Computed values

When Ti_Si in Si (silicon) (charge -1, spin 1/2, about D2d symmetry, nucleus: Si with 4 Si at 2.35 to 2.36 Å, 5.95 Å from the atom with the most spin, mean of 4 alike) is calculated with DD-PBE0 on HSE06 geometries (remark: sensitive to the k-mesh), the site spin magnetisation (Voronoi-cell integration) is 0.000 electrons.